DFT results

Si0.5Ge0.5(100)-(2×1), with one Cl on each dimer atom, Cl atom (in CH3AlCl; bonded to Al) of reacted AlMe2Cl (split into CH3AlCl2 (with Cl from the slab, on Cl) and CH3 (on Si)), coverage 0.82 per nm² by r2SCAN on r2SCAN+rVV10 geometries (remark: one random arrangement of the alloy; other products may be lower) → Bader charge of Cl (ground state) -0.81 e, Bader charge of Cl (with the core hole, counting its charge) 0.02 e, adsorbate's gain of Bader electrons with the core hole (which overstates the charge transfer) 0.17
amorphous SiO2 with 4.1 OH per nm², Cl atom (in Cl3Nb; bonded to Nb; accepting an H bond from O; Cl-Nb 2.37 Å) of the adsorbed product of the step O-H* + O-NbCl4* → (O)2NbCl3* + HCl (earlier: NbCl5 binds at O-H and loses Cl as HCl), coverage 0.69 per nm² by r2SCAN on r2SCAN+rVV10 geometries (remark: one small patch, and a learned potential made the glass; the surface is metastable, as it has a lower form; the product may have lower forms) → Bader charge of Cl (ground state) -0.58 e, Bader charge of Cl (with the core hole, counting its charge) 0.08 e, adsorbate's gain of Bader electrons with the core hole (which overstates the charge transfer) 0.24